{"compound": "Sc3Se4", "space_group": "R-3m, No. 166", "method": "r2SCAN+rVV10", "PDOS(E_F) of scandium 3d orbitals per eV per atom of Sc": 0.57, "PDOS(E_F) of selenium 4p orbitals per eV per atom of Se": 0.061}
{"compound": "Sr2MgCl6", "space_group": "P21/c", "method": "r2SCAN+rVV10", "electron effective mass m* [m₀]": 0.40}
{"compound": "Hf4GaSe8", "space_group": "R-3m, No. 166", "method": "r2SCAN+rVV10", "width of the hyperbolic frequency range [eV]": 0.55, "average imaginary part of the interband relative permittivity (800–2500 nm)": 1.4}
{"compound": "ZrDyLiS4", "space_group": "Imma, No. 74", "method": "r2SCAN meta-GGA", "remark": "4f levels left out", "calculated minimum direct energy gap [eV]": 1.48}
{"compound": "Ca2Pb3As3O12Cl", "space_group": "P63/m, No. 176", "method": "r2SCAN meta-GGA", "EFG tensor eigenvalue V_zz for As [×10²¹ V/m²]": -3.54, "arsenic electric field gradient (EFG) asymmetry parameter": 0.89, "magnitude of the As quadrupole coupling constant [MHz]": 26.6, "position of the highest-frequency peak in the arsenic NQR spectrum [MHz]": 15.0, "EFG tensor eigenvalue V_zz for Cl [×10²¹ V/m²]": -0.063, "chlorine electric field gradient (EFG) asymmetry parameter": 0.00}
{"compound": "Cu3K4Cl10", "space_group": "I4/mmm, No. 139", "method": "r2SCAN meta-GGA", "total magnetic moment per atom [Bohr magnetons per atom]": 0.05}
{"compound": "C7H5Cl2NS", "space_group": "P21/c, No. 14", "method": "r2SCAN+rVV10", "first-neighbor distance r(H–N) [Å]": 1.03, "first-neighbor distance r(C–H) [Å]": 1.08, "nearest-neighbour C–C distance [Å]": 1.39, "first-neighbor distance r(C–S) [Å]": 1.65, "first-neighbor distance r(C–Cl) [Å]": 1.73}
{"compound": "ZnNi2Fe", "space_group": "P4/mmm, No. 123", "method": "r2SCAN with spin–orbit coupling", "spin part of the magnetisation [T]": 0.98}